{"compound": "IrNiSi", "space_group": "Amm2", "method": "PBEsol", "calculated energy band gap [eV]": 0.00}
{"compound": "beta-NaS", "space_group": "P6_3/mmc", "system": "ε_biax = -3% in the (11-20) plane", "method": "GW (G₀W₀@PBEsol)", "calculated energy band gap [eV]": 2.86}
{"compound": "IrCoSi2", "space_group": "P21", "method": "HSE06", "remark": "doubtful: the step to a band edge, which was taken from another method's bands, may not hold here", "calculated energy band gap [eV]": 0.00}
{"compound": "Ga2AlAs3", "space_group": "P3m1", "system": "ε_biax = -0.8% in the (10-10) plane", "method": "HSE06", "calculated energy band gap [eV]": 1.38}